DFT (r2SCAN) run on amorphous Ga-Zn oxide (Ga:Zn = 1:5), Zn atom (neighbours O at 1.86, 1.99, 2.05 and 2.11 Å; nearest metal Zn at 2.82 Å; 3.46 Å from the defect) at an O vacancy holding two H (charge +1; as two H on metals; the missing O was bonded to 2 Ga and 1 Zn; nearest metals Ga at 1.7 Å, Zn at 1.8 Å, Ga at 2.9 Å, Zn at 3.5 Å and Zn at 3.5 Å) (remark: a learned potential made the glass; the isotropic part lacks core polarization; this form is never the stable one in HSE06) finished: Fermi contact term a_iso for ⁶⁷Zn = 0.0 MHz, ⁶⁷Zn hyperfine principal value (smallest in magnitude) = -0.9 MHz, ⁶⁷Zn hyperfine tensor eigenvalue of second-largest magnitude = -1.2 MHz, principal ⁶⁷Zn hyperfine coupling constant of largest magnitude = 2.0 MHz
LAK on r2SCAN geometries run on amorphous InGaZnO₄ generated with a cooling rate of 270 K/ps, Zn atom (neighbours O at 2.01, 2.01, 2.06 and 2.06 Å; H at 2.02 Å; nearest metal Ga at 2.83 Å; 1.8 Å from the defect) at an O vacancy holding one H (charge 0; as H on metal; the missing O was bonded to 2 In, 1 Ga and 1 Zn; nearest metals Ga at 1.8 Å, Zn at 1.8 Å, In at 2.3 Å, In at 3.5 Å and In at 3.6 Å) (remark: not checked against measurements; a learned potential made the glass; the isotropic part lacks core polarization; this form is never the stable one in HSE06) finished: Fermi contact term a_iso for ⁶⁷Zn = 6.8 MHz, ⁶⁷Zn hyperfine principal value (smallest in magnitude) = 5.4 MHz, ⁶⁷Zn hyperfine tensor eigenvalue of second-largest magnitude = 6.4 MHz, principal ⁶⁷Zn hyperfine coupling constant of largest magnitude = 8.5 MHz
HSE06 on r2SCAN geometries run on amorphous In-Ga-Zn-O (In:Ga:Zn = 1:2:1), Zn atom (neighbours O at 1.95, 2.03 and 2.04 Å; H at 1.73 Å; nearest metal Zn at 2.81 Å; 1.73 Å from the defect) at an O vacancy holding one H (charge 0; as H on metal; the missing O was bonded to 1 In and 2 Zn; nearest metals Zn at 1.8 Å, Zn at 1.8 Å, In at 2.6 Å, Ga at 3.3 Å and Ga at 3.7 Å) (remark: not checked against measurements; a learned potential made the glass; the isotropic part lacks core polarization; this form is never the stable one in HSE06) finished: Fermi contact term a_iso for ⁶⁷Zn = -8.9 MHz, ⁶⁷Zn hyperfine principal value (smallest in magnitude) = -7.0 MHz, ⁶⁷Zn hyperfine tensor eigenvalue of second-largest magnitude = -9.4 MHz, principal ⁶⁷Zn hyperfine coupling constant of largest magnitude = -10.4 MHz
DFT (r2SCAN) run on amorphous In-Ga-Zn oxide (In:Ga:Zn = 1:3:2), Zn atom (neighbours O at 2.01, 2.02, 2.09 and 2.10 Å; H at 1.94 Å; nearest metal Ga at 2.89 Å; 1.94 Å from the defect) at interstitial H (charge 0; as H on metal; nearest metals Zn at 1.9 Å, In at 2.2 Å, Ga at 2.2 Å, Ga at 3.1 Å and Ga at 3.3 Å) (remark: a learned potential made the glass; the structure isn't a minimum in HSE06; the isotropic part lacks core polarization; this form is never the stable one in HSE06) finished: Fermi contact term a_iso for ⁶⁷Zn = -20.0 MHz, ⁶⁷Zn hyperfine principal value (smallest in magnitude) = -12.2 MHz, ⁶⁷Zn hyperfine tensor eigenvalue of second-largest magnitude = -22.5 MHz, principal ⁶⁷Zn hyperfine coupling constant of largest magnitude = -25.2 MHz
LAK on r2SCAN geometries run on amorphous In-Zn oxide (In:Zn = 1:3), Zn atom (neighbours O at 1.91, 1.98, 1.99 and 2.05 Å; H at 2.24 Å; nearest metal Zn at 2.70 Å; 2.24 Å from the defect) at interstitial H (charge 0; as H on metal; nearest metals Zn at 1.7 Å, Zn at 2.0 Å, Zn at 2.2 Å, Zn at 2.7 Å and Zn at 2.8 Å) (remark: a learned potential made the glass; the structure isn't a minimum in HSE06; the isotropic part lacks core polarization; this form is never the stable one in HSE06) finished: Fermi contact term a_iso for ⁶⁷Zn = -16.0 MHz, ⁶⁷Zn hyperfine principal value (smallest in magnitude) = -14.5 MHz, ⁶⁷Zn hyperfine tensor eigenvalue of second-largest magnitude = -16.3 MHz, principal ⁶⁷Zn hyperfine coupling constant of largest magnitude = -17.2 MHz
HSE06 on r2SCAN geometries run on amorphous Ga-Zn-O with Ga:Zn = 1:1, Zn atom (neighbours O at 1.95, 1.97, 2.00 and 2.04 Å; nearest metal Ga at 2.97 Å; 2.4 Å from the defect) at an O vacancy holding one H (charge 0; as H on metal; the missing O was bonded to 2 Ga and 1 Zn; nearest metals Zn at 1.8 Å, Ga at 1.9 Å, Zn at 2.5 Å, Ga at 2.8 Å and Ga at 3.3 Å) (remark: not checked against measurements; a learned potential made the glass; the isotropic part lacks core polarization; this form is never the stable one in HSE06) finished: Fermi contact term a_iso for ⁶⁷Zn = 11.2 MHz, ⁶⁷Zn hyperfine principal value (smallest in magnitude) = 10.6 MHz, ⁶⁷Zn hyperfine tensor eigenvalue of second-largest magnitude = 10.8 MHz, principal ⁶⁷Zn hyperfine coupling constant of largest magnitude = 12.3 MHz
HSE06 on r2SCAN geometries run on amorphous In-Ga-Zn-O (In:Ga:Zn = 1:1:4), Zn atom (neighbours O at 1.90, 1.94 and 2.07 Å; nearest metal Zn at 2.76 Å; 1.7 Å from the defect) at an O vacancy (charge +1; the missing O was bonded to 1 In and 3 Zn; nearest metals Zn at 1.7 Å, Zn at 1.7 Å, Zn at 1.9 Å, In at 2.4 Å and Ga at 3.6 Å) (remark: not checked against measurements; a learned potential made the glass; the isotropic part lacks core polarization; this form is never the stable one in HSE06) finished: Fermi contact term a_iso for ⁶⁷Zn = 69.0 MHz, ⁶⁷Zn hyperfine principal value (smallest in magnitude) = 58.7 MHz, ⁶⁷Zn hyperfine tensor eigenvalue of second-largest magnitude = 65.3 MHz, principal ⁶⁷Zn hyperfine coupling constant of largest magnitude = 82.9 MHz
HSE06 on r2SCAN geometries run on amorphous In-Ga-Zn-O (In:Ga:Zn = 2:1:1), Zn atom (neighbours O at 1.91, 1.97, 1.97 and 2.06 Å; H at 1.80 Å; nearest metal Ga at 2.93 Å; 1.8 Å from the defect) at interstitial H (charge 0; as H on metal; nearest metals Zn at 1.8 Å, Zn at 1.9 Å, In at 2.0 Å, Zn at 2.4 Å and Ga at 3.2 Å) (remark: a learned potential made the glass; the isotropic part lacks core polarization; this form is never the stable one in HSE06) finished: Fermi contact term a_iso for ⁶⁷Zn = -30.5 MHz, ⁶⁷Zn hyperfine principal value (smallest in magnitude) = -17.6 MHz, ⁶⁷Zn hyperfine tensor eigenvalue of second-largest magnitude = -33.1 MHz, principal ⁶⁷Zn hyperfine coupling constant of largest magnitude = -40.7 MHz
DFT (r2SCAN) run on amorphous In-Ga-Zn oxide (In:Ga:Zn = 3:1:2), Zn atom (neighbours O at 1.93, 1.99, 2.02 and 2.10 Å; H at 1.90 Å; nearest metal Zn at 2.89 Å; 1.9 Å from the defect) at interstitial H (charge 0; as H on metal; nearest metals Zn at 1.7 Å, Zn at 1.9 Å, In at 2.7 Å, Ga at 3.1 Å and In at 3.3 Å) (remark: a learned potential made the glass; the structure isn't a minimum in HSE06; the isotropic part lacks core polarization; this form is never the stable one in HSE06) finished: Fermi contact term a_iso for ⁶⁷Zn = -37.9 MHz, ⁶⁷Zn hyperfine principal value (smallest in magnitude) = -27.7 MHz, ⁶⁷Zn hyperfine tensor eigenvalue of second-largest magnitude = -39.7 MHz, principal ⁶⁷Zn hyperfine coupling constant of largest magnitude = -46.2 MHz
HSE06 on r2SCAN geometries run on amorphous In-Ga-Zn-O (In:Ga:Zn = 2:3:1), Zn atom (neighbours O at 1.96, 2.00, 2.04 and 2.06 Å; nearest metal In at 2.77 Å; 1.62 Å from the defect) at an O vacancy (charge +1; the missing O was bonded to 2 In, 1 Ga and 1 Zn; nearest metals Zn at 1.6 Å, In at 1.9 Å, In at 2.4 Å, Ga at 2.6 Å and Ga at 3.7 Å) (remark: not checked against measurements; a learned potential made the glass; it may ionize in a larger cell; the isotropic part lacks core polarization; this form is never the stable one in HSE06) finished: Fermi contact term a_iso for ⁶⁷Zn = 49.6 MHz, ⁶⁷Zn hyperfine principal value (smallest in magnitude) = 44.8 MHz, ⁶⁷Zn hyperfine tensor eigenvalue of second-largest magnitude = 47.0 MHz, principal ⁶⁷Zn hyperfine coupling constant of largest magnitude = 57.0 MHz
DFT (r2SCAN) run on amorphous In-Ga-Zn-O (In:Ga:Zn = 1:1:2), Zn atom (neighbours O at 1.95, 1.99, 2.06 and 2.12 Å; nearest metal Zn at 2.86 Å; 2.29 Å from the defect) at interstitial H (charge 0; as H on metal; nearest metals Zn at 1.7 Å, Zn at 2.3 Å, In at 2.7 Å, Ga at 2.7 Å and Zn at 3.0 Å) (remark: a learned potential made the glass; the isotropic part lacks core polarization; this form is never the stable one in HSE06) finished: Fermi contact term a_iso for ⁶⁷Zn = -18.2 MHz, ⁶⁷Zn hyperfine principal value (smallest in magnitude) = -16.9 MHz, ⁶⁷Zn hyperfine tensor eigenvalue of second-largest magnitude = -18.6 MHz, principal ⁶⁷Zn hyperfine coupling constant of largest magnitude = -19.0 MHz
HSE06 on r2SCAN geometries run on amorphous In-Ga-Zn-O (In:Ga:Zn = 2:1:3), Zn atom (neighbours O at 1.91, 1.98, 2.02 and 2.09 Å; H at 1.83 Å; nearest metal Zn at 2.87 Å; 1.83 Å from the defect) at interstitial H (charge 0; as H on metal; nearest metals Zn at 1.8 Å, Zn at 1.9 Å, Zn at 2.6 Å, Ga at 2.6 Å and Zn at 3.0 Å) (remark: a learned potential made the glass; the structure isn't a minimum in HSE06; the isotropic part lacks core polarization; this form is never the stable one in HSE06) finished: Fermi contact term a_iso for ⁶⁷Zn = -22.2 MHz, ⁶⁷Zn hyperfine principal value (smallest in magnitude) = -8.7 MHz, ⁶⁷Zn hyperfine tensor eigenvalue of second-largest magnitude = -26.2 MHz, principal ⁶⁷Zn hyperfine coupling constant of largest magnitude = -31.8 MHz
LAK on r2SCAN geometries run on amorphous In-Ga-Zn-O (In:Ga:Zn = 1:3:6), Zn atom (neighbours O at 1.90 and 1.92 Å; nearest metal Zn at 2.83 Å; 1.67 Å from the defect) with the most spin in its sphere at an O vacancy (charge +1; the missing O was bonded to 1 Ga and 3 Zn; nearest metals Zn at 1.7 Å, Zn at 1.7 Å, Zn at 2.5 Å, Ga at 2.8 Å and Zn at 3.1 Å) (remark: not checked against measurements; a learned potential made the glass; the isotropic part lacks core polarization; this form is never the stable one in HSE06) finished: Fermi contact term a_iso for ⁶⁷Zn = 451 MHz, ⁶⁷Zn hyperfine principal value (smallest in magnitude) = 440 MHz, ⁶⁷Zn hyperfine tensor eigenvalue of second-largest magnitude = 443 MHz, principal ⁶⁷Zn hyperfine coupling constant of largest magnitude = 471 MHz
HSE06 on r2SCAN geometries run on amorphous In-Zn-O with In:Zn = 1:5, Zn atom (neighbours O at 1.92, 1.99 and 2.06 Å; nearest metal Zn at 2.99 Å; 1.9 Å from the defect) at an O vacancy (charge +1; the missing O was bonded to 4 Zn; nearest metals Zn at 1.8 Å, Zn at 1.9 Å, Zn at 2.0 Å, Zn at 2.5 Å and Zn at 3.2 Å) (remark: not checked against measurements; a learned potential made the glass; the isotropic part lacks core polarization; this form is never the stable one in HSE06) finished: Fermi contact term a_iso for ⁶⁷Zn = 128 MHz, ⁶⁷Zn hyperfine principal value (smallest in magnitude) = 119 MHz, ⁶⁷Zn hyperfine tensor eigenvalue of second-largest magnitude = 121 MHz, principal ⁶⁷Zn hyperfine coupling constant of largest magnitude = 142 MHz
LAK on r2SCAN geometries run on amorphous Ga-Zn-O with Ga:Zn = 2:1, Zn atom (neighbours O at 1.96, 1.98, 1.98, 2.02 and 2.36 Å; nearest metal Ga at 3.07 Å; 2.06 Å from the defect) at an O vacancy holding one H (charge 0; as H on metal; the missing O was bonded to 2 Ga and 1 Zn; nearest metals Ga at 1.6 Å, Ga at 1.8 Å, Zn at 2.1 Å, Ga at 3.2 Å and Ga at 3.3 Å) (remark: not checked against measurements; a learned potential made the glass; the isotropic part lacks core polarization; this form is never the stable one in HSE06) finished: Fermi contact term a_iso for ⁶⁷Zn = -5.3 MHz, ⁶⁷Zn hyperfine principal value (smallest in magnitude) = -4.9 MHz, ⁶⁷Zn hyperfine tensor eigenvalue of second-largest magnitude = -5.4 MHz, principal ⁶⁷Zn hyperfine coupling constant of largest magnitude = -5.6 MHz
HSE06 on r2SCAN geometries run on amorphous Ga-Zn-O with Ga:Zn = 1:2, Zn atom (neighbours O at 1.98, 1.98, 2.02 and 2.36 Å; nearest metal Zn at 2.81 Å; 1.38 Å from the defect) at an O vacancy (charge +1; the missing O was bonded to 1 Ga and 2 Zn; nearest metals Zn at 1.4 Å, Ga at 1.8 Å, Zn at 3.0 Å, Zn at 3.3 Å and Ga at 3.4 Å) (remark: not checked against measurements; a learned potential made the glass; the isotropic part lacks core polarization; this form is never the stable one in HSE06) finished: Fermi contact term a_iso for ⁶⁷Zn = 71.2 MHz, ⁶⁷Zn hyperfine principal value (smallest in magnitude) = 62.6 MHz, ⁶⁷Zn hyperfine tensor eigenvalue of second-largest magnitude = 69.1 MHz, principal ⁶⁷Zn hyperfine coupling constant of largest magnitude = 81.7 MHz
LAK on r2SCAN geometries run on amorphous In-Ga-Zn oxide (In:Ga:Zn = 5:1:6), Zn atom (neighbours O at 1.97, 1.99, 2.00 and 2.01 Å; nearest metal Zn at 2.64 Å; 4.08 Å from the defect) at an O vacancy (charge +1; the missing O was bonded to 1 In and 3 Zn; nearest metals In at 1.6 Å, Zn at 2.0 Å, Zn at 2.2 Å, Zn at 2.6 Å and Zn at 3.0 Å) (remark: not checked against measurements; a learned potential made the glass; the isotropic part lacks core polarization; this form is never the stable one in HSE06) finished: Fermi contact term a_iso for ⁶⁷Zn = 9.9 MHz, ⁶⁷Zn hyperfine principal value (smallest in magnitude) = 8.9 MHz, ⁶⁷Zn hyperfine tensor eigenvalue of second-largest magnitude = 9.3 MHz, principal ⁶⁷Zn hyperfine coupling constant of largest magnitude = 11.3 MHz
HSE06 on r2SCAN geometries run on amorphous In-Zn-O with In:Zn = 1:1, Zn atom (neighbours O at 1.93, 1.94, 2.05 and 2.05 Å; H at 1.87 Å; nearest metal Zn at 2.85 Å; 1.87 Å from the defect) at interstitial H (charge 0; as H on metal; nearest metals Zn at 1.7 Å, Zn at 1.9 Å, Zn at 2.5 Å, Zn at 3.1 Å and Zn at 3.1 Å) (remark: a learned potential made the glass; the structure isn't a minimum in HSE06; the isotropic part lacks core polarization; this form is never the stable one in HSE06) finished: Fermi contact term a_iso for ⁶⁷Zn = -43.8 MHz, ⁶⁷Zn hyperfine principal value (smallest in magnitude) = -35.6 MHz, ⁶⁷Zn hyperfine tensor eigenvalue of second-largest magnitude = -41.4 MHz, principal ⁶⁷Zn hyperfine coupling constant of largest magnitude = -54.3 MHz